tetragonal SnSi2 (101) surface (space group I4_1/amd, No. 141), hydrogen-terminated film, 8.0 Å thick by r2SCAN -> electron affinity 3.61 eV
TiTaNbSi6 (space group P2) by PET-MAD-S 1.6 (machine-learned potential) -> volume 14.2 A^3/atom
trigonal ordered Ga0.5Al0.5As (space group P3m1, No. 156) by PET-OMat-S (machine-learned potential) -> ΔH_f -0.40 eV per atom
LaLuSc2Al4O12 (space group C2/m) by r2SCAN -> conduction-band effective mass 1.28 mₑ
orthorhombic HfTiN (space group Cmmm, No. 65) by PBEsol -> average DOS within approximately ±0.2 eV of the Fermi level 0.456 states/eV per atom
orthorhombic Pt3NiS4 (110) surface (space group Pmmm, No. 47), 9.0-Å-thick slab by PBE -> surface energy γ 0.64 J m-2
breithauptite (NiSb) (space group P63/mmc), (11-20) surface, 3.9 Å film by CHGNet 0.3.0 (machine-learned potential) -> surface energy γ 0.72 J m-2
tetragonal Ni3Fe (100) surface (space group I4/mmm, No. 139), 3.5-Å-thick slab by PBE -> average DOS within approximately ±0.2 eV of the Fermi level 1.273 states/eV per atom, spin polarization near the Fermi level -69.44 %, largest on-site spin moment 3.012 Bohr magnetons
monoclinic ordered Sb2Se1.5Te0.5S (space group Cm, No. 8) by PET-MAD-S 1.6+D3(BJ) (machine-learned potential) -> VRH shear modulus G 13.62 GPa, Hill-averaged Young's modulus 35.14 GPa, maximum zone-centre vibrational frequency of the computational cell 246.2 cm^-1, enthalpy of mixing ΔH_mix from the P-1 end members Sb4Se3Te3 and Sb4Se3S3 -10.20 meV per atom, ν_VRH 0.290
orthorhombic ordered W0.5Mo0.5 (001) surface (space group Imma, No. 74), 4.4-Å-thick slab by LDA (VWN) (remark: doubtful: it includes the strain energy of another functional's geometry) -> surface energy γ 3.28 J m-2
Sn3Si (space group I-42d) by LAK -> average DOS within approximately ±0.4 eV of the Fermi level 0.424 states/eV per atom
HfZrSi2O8 (space group I-4m2), neutral O vacancy (site 1 of 2), 36-atom cell, from the pure elements by PBE (remark: doubtful: it includes the strain energy of another functional's geometry) -> ΔE_f 5.21 eV
Ga2AlPSb2 (space group P3m1), (11-20) surface, 4.2 Å film by PBE (remark: doubtful: it includes the strain energy of another functional's geometry) -> surface energy γ 0.39 J m-2
monoclinic Ta3Ti2C5 (space group C2/m, No. 12), neutral V_C center (site 3 of 3), 30-atom supercell, referenced to the pure elements by PBEsol -> ΔE_f 0.66 eV
trigonal Sb2STe2 (space group P3m1, No. 156), Se_S center (site 2 of 3), 1/9 substitution by PBEsol+D3 (remark: doubtful: it includes the strain energy of another functional's geometry) -> substitution energy 0.07 eV
tetragonal RuCuAl4 (space group I422, No. 97) by r2SCAN+rVV10 -> average DOS within approximately ±0.2 eV of the Fermi level 0.463 states/eV per atom
rhombohedral Zr2W2C3 (space group R3m, No. 160) by r2SCAN+SOC -> average DOS within approximately ±0.4 eV of the Fermi level 0.369 states/eV per atom
orthorhombic BAlN2 (010) surface (space group Pmn2_1, No. 31), 5.0-Å-thick slab by r2SCAN (remark: doubtful: it includes the strain energy of another functional's geometry) -> surface energy γ 6.09 J m-2
hexagonal Mn9InGa2 (space group P-62m, No. 189) by PBE (remark: doubtful) -> magnetic moment 0.36 μB/atom
SnS2 (space group Fd-3m) by PBEsol -> volume 23.0 A^3/atom
rhombohedral ordered Ga0.6Al0.4As (space group R3m, No. 160) by PET-OMAD-S (machine-learned potential) -> ΔH_f -0.36 eV per atom
orthorhombic LiGaSSe (space group Pmn2_1, No. 31), As_Se center, dopant: As, 12.5% by PBEsol (remark: doubtful) -> total spin moment m_s of the cell 1 Bohr magnetons
L12 LiAl3 (111) surface, 7.0-Å-thick slab by PET-MAD-S 1.6 (machine-learned potential) -> surface energy γ 0.82 J m-2
3C-carborundum (space group F-43m, No. 216), neutral C_Si center, C-rich limit, 54-atom supercell by PBEsol+D3(BJ) (remark: doubtful: it includes the strain energy of another functional's geometry) -> ΔE_f 3.61 eV
monoclinic ordered Hf0.25Zr0.25Ti0.5Si2 (space group Cm, No. 8), Ta_Ti center, dopant: Ta, 12.5% by r2SCAN+D3(BJ)-ATM -> average DOS within approximately ±0.4 eV of the Fermi level 0.284 states/eV per atom
Zr2CS MAX phase (space group P63/mmc), neutral C vacancy, 32-atom cell by r2SCAN -> mean radial displacement of the defect's first coordination shell (positive outward) 0.076 Å, largest displacement magnitude among host-lattice atoms 0.077 Å
tetragonal LaFe2P2 (101) surface (space group I4/mmm, No. 139), 3.6-Å-thick slab by PBE (remark: doubtful) -> surface energy γ 1.65 J m-2
normal spinel magnesium orthostannate (space group Fd-3m, No. 227) by PBEsol -> density 4.865 g/cm3, mean nearest-neighbor separation 2.006 Å, length of lattice vector a 8.580 Å, mean separation ⟨d⟩ between tin and its 4 closest neighbors 1.976 Å; vs measured: density 4.74 g/cm³, a = 8.58 Å (spinel)
trigonal TaMo2SnSe4S4 (space group P3m1, No. 156) by r2SCAN (remark: doubtful: it includes the strain energy of another functional's geometry) -> enthalpy of mixing ΔH_mix from the P-6m2 end members TaMo2SnS8 and TaMo2SnSe8 8.106 meV per atom
Pb5S4Se (space group R-3m), (11-20) surface, 8.4 Å film by MS2 -> electron affinity 3.32 eV
tetragonal MoGeSi (110) surface (space group I4mm, No. 107), 11.6-Å-thick slab by optB88-vdW (remark: doubtful: it includes the strain energy of another functional's geometry) -> surface energy γ 1.98 J m-2
tetragonal ordered In0.5Al0.5N (110) surface (space group I-42d, No. 122), 6.6-Å-thick slab by LDA -> electron affinity 4.49 eV